Computed values

dissociation of adsorbed CO into adsorbed C and O atoms on Mo(321) with 9.0 preadsorbed CO per nm², 1.11 nm² cell | harmonic transition-state theory on r2SCAN+rVV10//rev-vdW-DF2 (remark: the same calculation in rev-vdW-DF2 missed its lab check on clean surfaces' barriers; the surface itself rearranges; the layer rearranges into a lower form than its reference; the layer has a lower arrangement that the search missed; counts from the reactant's rearranged layer; the search may have missed a lower arrangement of the layer; no saddle was found on the path) | base-10 logarithm of the forward reaction rate constant in s⁻¹ at 200 °C: 12.9 | base-10 logarithm of the forward reaction rate constant in s⁻¹ at 300 °C: 13.0 | base-10 logarithm of the forward reaction rate constant in s⁻¹ at 400 °C: 13.1
reaction Ir(cod)(Cp)* → Ir(cyclo[CCH2CH2CHCHCH2CH2CH])(Cp)* + H* on Ir(111) precovered with 5.6 CO per nm², 1.61 nm² cell, cod: 1,5-cyclooctadiene | harmonic transition-state theory on RPBE//rev-vdW-DF2 (remark: may be too fast, as any rise to the separated fragments isn't counted; the reactant is unbound in this method, so this means little) | base-10 logarithm of the forward reaction rate constant in s⁻¹ at 200 °C: -1.6 | base-10 logarithm of the forward reaction rate constant in s⁻¹ at 300 °C: 1.0 | base-10 logarithm of the forward reaction rate constant in s⁻¹ at 400 °C: 2.8